Formula; System; Method; Remark; Thermochemical threshold energy at 0 K [eV]
the gas-phase dissociative electron attachment e⁻ + CoO(OH) → Co(OH) + O⁻; -; PBE0-D3(BJ)//ωB97X-D3(BJ); not checked against measurements; 3.00
H atom elimination upon electron attachment to isolated HOCH2CH2OH yielding HOCHCH2OH⁻ as fragments held weakly together; parent molecule: ethylene glycol; B2GP-PLYP-D3(BJ)//ωB97X-D3(BJ); not checked against measurements; 1.22